LC-ωPBE run on Pb5SnS4Se2 (space group P-3m1), (11-20) biaxial strain, ε = -1.2% finished: average volume per atom = 26.3 Å³/atom
MACE-MPA-0 (machine-learned potential) run on CdZn3O4 (space group P-4m2), -0.5% uniaxial strain along [001] (remark: without LO-TO splitting) finished: top zone-centre optical mode = 509 cm⁻¹
r2SCAN+SOC run on CaLa2InN (space group P4/mmm), on the lattice of SrLa2InN finished: N(E) within ~0.2 eV of EF = 0.361 states/eV per atom
DFT-PBEsol run on Al3B2P4Sb (space group R3m) finished: average volume per atom = 17.7 Å³/atom
optB86b-vdW run on nickel phosphorus triselenide (space group C2/m), (001) biaxial strain, ε = +2.4% (remark: not the ground state) finished: theoretical E_gap = 0.00 eV [measured: unstrained NiPSe3 (C2/m): optical gap = 1.2 eV]
DFT-PBEsol run on BaIn2 intermetallic (space group Imma) finished: average volume per atom = 31.2 Å³/atom
AM05 run on Cd3STe2 (space group Imm2), -1% biaxial strain in the (001) plane finished: average volume per atom = 30.5 Å³/atom
BEEF-vdW run on TiRhNiAl intermetallic (space group F-43m) finished: single-crystal elastic constant C44 = 91.45 GPa, direction-averaged Drude plasma frequency = 3.699 eV, ρ0λ averaged over transport directions = 10.26 10⁻¹⁶ Ω m², Voigt-Reuss-Hill Poisson ratio ν_VRH = 0.385
RPA@r2SCAN run on ScRh2PtB (scandium rhodium platinum boride) (space group P4/mmm) finished: ΔHf = -0.79 eV/atom
BEEF-vdW run on Ag2In2Sb (space group P-3m1) (remark: doubtful: it relaxed to a cell whose proportions differ from the given one's by over 8%) finished: min. optical phonon freq. at Γ (imag. as negative) = 45.31 cm⁻¹
DFT-PBEsol run on Ba2TiGeO6 (space group Fm-3m) finished: electron band mass = 0.47 m0
DFT (LDA) run on Ta3W2Mo intermetallic (space group P3m1) finished: average volume per atom = 16.1 Å³/atom
DFT-r2SCAN run on ordered Zr0.5Ti0.5As (space group P6_3mc) finished: average volume per atom = 18.9 Å³/atom
DFT-PBEsol run on CuAgGa4As2Te4 (space group C222) finished: ΔHf = -0.23 eV/atom
DFT-r2SCAN run on CsGaTe2 (space group P42/m) finished: ΔHf = -0.84 eV/atom
vdW-DF run on BaNi2P2 (barium nickel phosphide) (space group I4/mmm) finished: average volume per atom = 19.4 Å³/atom